Ga2PAs (No. 156), -2% biaxial strain in the (10-10) plane by DFT (PBEsol) => E(ε) − E(0) 9.617 meV atom⁻¹, mean in-plane stress σ_∥ (positive = tensile) -3.568 GPa
ScRuP (No. 189), -2% biaxial strain in the (0001) plane by PET-OMAD-S (machine-learned potential) => E(ε) − E(0) 11.15 meV atom⁻¹, mean in-plane stress σ_∥ (positive = tensile) -6.369 GPa
PNbS4 (No. 82), +2% biaxial strain in the (001) plane by SevenNet-l3i5 (machine-learned potential) => E(ε) − E(0) 1.046 meV atom⁻¹, mean in-plane stress σ_∥ (positive = tensile) 0.281 GPa
wurtzite beryllium telluride, +1.5% biaxial strain in the (0001) plane, other dimensions held by DFT (PBE) => E(ε) − E(0) 4.015 meV atom⁻¹, mean in-plane stress σ_∥ (positive = tensile) 2.063 GPa
beta-tin(II) fluoride, -1% uniaxial strain along [100] by rev-vdW-DF2 => E(ε) − E(0) 0.239 meV atom⁻¹, stress along the uniaxial loading direction (positive for tension) -0.111 GPa
MoW3S8 (Imm2), -2% biaxial strain in the (010) plane by GFN1-xTB (tight binding) => E(ε) − E(0) 10.02 meV atom⁻¹, mean in-plane stress σ_∥ (positive = tensile) -4.825 GPa
Cd8Se5Te3 (No. 156), -3% biaxial strain in the (0001) plane, other dimensions held by Stillinger-Weber (force field) => E(ε) − E(0) 19.74 meV atom⁻¹, mean in-plane stress σ_∥ (positive = tensile) -3.684 GPa
ZrTiS2Se2 (No. 156), -1% biaxial strain in the (0001) plane by PBE+D3(BJ) => E(ε) − E(0) 2.164 meV atom⁻¹, mean in-plane stress σ_∥ (positive = tensile) -1.366 GPa
Ge2Bi2Te5 (No. 8), -2% biaxial strain in the (100) plane by DFT (PBE) => E(ε) − E(0) 7.292 meV atom⁻¹, mean in-plane stress σ_∥ (positive = tensile) -1.773 GPa
AgAlTe2 (P-3m1), -1.5% biaxial strain in the (0001) plane by PET-OMat-S (machine-learned potential) => E(ε) − E(0) 2.908 meV atom⁻¹, mean in-plane stress σ_∥ (positive = tensile) -1.242 GPa
Ag2HfMoF12 (No. 65), -2% uniaxial strain along [010] by rev-vdW-DF2 => E(ε) − E(0) 0.479 meV atom⁻¹, stress along the uniaxial loading direction (positive for tension) -0.407 GPa
dicopper oxide (No. 224), +0.8% biaxial strain in the (110) plane by rigid-ion Morse (force field) => E(ε) − E(0) 0.376 meV atom⁻¹, mean in-plane stress σ_∥ (positive = tensile) 0.589 GPa
niobium(IV) oxide (No. 141), -1% uniaxial strain along [110] by PET-MAD-S 1.6 (machine-learned potential) => E(ε) − E(0) 0.810 meV atom⁻¹, stress along the uniaxial loading direction (positive for tension) -2.191 GPa
HfSnO4 (No. 65), +0.5% biaxial strain in the (001) plane by r2SCAN meta-GGA => E(ε) − E(0) 0.564 meV atom⁻¹, mean in-plane stress σ_∥ (positive = tensile) 1.848 GPa
ZnN2O6 (No. 205), +3% uniaxial strain along [111] by PET-MAD-S 1.6+D3(BJ) (machine-learned potential) => E(ε) − E(0) 1.863 meV atom⁻¹, stress along the uniaxial loading direction (positive for tension) 1.780 GPa
Mg3ZnO4 (No. 221), -0.5% uniaxial strain along [110] by PBE+U => E(ε) − E(0) 0.270 meV atom⁻¹, stress along the uniaxial loading direction (positive for tension) -1.319 GPa
GaAl3PSbAs2 (Amm2), +2.4% biaxial strain in the (001) plane by DFT (PBE) => E(ε) − E(0) 8.463 meV atom⁻¹, mean in-plane stress σ_∥ (positive = tensile) 2.257 GPa
CdZnS2 (No. 156), +3% biaxial strain in the (0001) plane by Stillinger-Weber (force field) => E(ε) − E(0) 18.55 meV atom⁻¹, mean in-plane stress σ_∥ (positive = tensile) 4.349 GPa
NaLiMn4S8 (F-43m), +0.5% biaxial strain in the (110) plane by PET-OMat-S (machine-learned potential) => E(ε) − E(0) 0.079 meV atom⁻¹, mean in-plane stress σ_∥ (positive = tensile) 0.187 GPa
La3YO6 (No. 156), -3% uniaxial strain along [1-100], other dimensions held by MACE-MPA-0 (machine-learned potential) => E(ε) − E(0) 8.687 meV atom⁻¹, stress along the uniaxial loading direction (positive for tension) -6.035 GPa
zinc aluminate spinel, -1.6% uniaxial strain along [001] by DFT (PBE) => E(ε) − E(0) 1.407 meV atom⁻¹, stress along the uniaxial loading direction (positive for tension) -2.728 GPa
In2GaPAs2 (No. 44), +1.5% biaxial strain in the (100) plane by r2SCAN meta-GGA => E(ε) − E(0) 4.693 meV atom⁻¹, mean in-plane stress σ_∥ (positive = tensile) 1.965 GPa
Ga5Al3Se8 (No. 156), +2.25% shear strain between [1-100] and [0001] by PBE+D3(BJ) => E(ε) − E(0) 0.365 meV atom⁻¹, shear component of the stress tensor 0.212 GPa
Ga3AlP2As2 (Amm2), -2.4% uniaxial strain along [010] by PBEsol+D3(BJ) (remark: doubtful: it includes the strain energy of another functional's geometry) => E(ε) − E(0) -1.673 meV atom⁻¹
Mo4S5Se3 (P3m1), +2% biaxial strain in the (0001) plane, other dimensions held by PET-MAD-S 1.6+D3(BJ) (machine-learned potential) => E(ε) − E(0) 10.74 meV atom⁻¹, mean in-plane stress σ_∥ (positive = tensile) 4.302 GPa
AlB3N3P (Cm), +1% biaxial strain in the (001) plane by GFN1-xTB (tight binding) => E(ε) − E(0) 1.941 meV atom⁻¹, mean in-plane stress σ_∥ (positive = tensile) 2.971 GPa
alpha-GeTe (R3m), +2.4% uniaxial strain along [0001], other dimensions held by DFT (PBE) => E(ε) − E(0) 1.229 meV atom⁻¹, stress along the uniaxial loading direction (positive for tension) 0.719 GPa
SnWO5 (No. 6), +1.2% uniaxial strain along [100] by DFT (PBEsol) => E(ε) − E(0) 0.773 meV atom⁻¹, stress along the uniaxial loading direction (positive for tension) 1.733 GPa
Co2Al5 (C2/m), +2.4% biaxial strain in the (100) plane, other dimensions held by PET-OMAD-S (machine-learned potential) => E(ε) − E(0) 14.43 meV atom⁻¹, mean in-plane stress σ_∥ (positive = tensile) 6.767 GPa
Zr2TiMoSi8 (No. 3), +1% uniaxial strain along [100] by PET-OMat-S (machine-learned potential) => E(ε) − E(0) 0.995 meV atom⁻¹, stress along the uniaxial loading direction (positive for tension) 2.095 GPa
Sn3SiO8 (No. 148), -0.5% biaxial strain in the (0001) plane by rigid-ion Morse (force field) => E(ε) − E(0) 0.928 meV atom⁻¹, mean in-plane stress σ_∥ (positive = tensile) -2.917 GPa
B1 magnesium telluride, +1% biaxial strain in the (001) plane by WC => E(ε) − E(0) 1.665 meV atom⁻¹, mean in-plane stress σ_∥ (positive = tensile) 1.045 GPa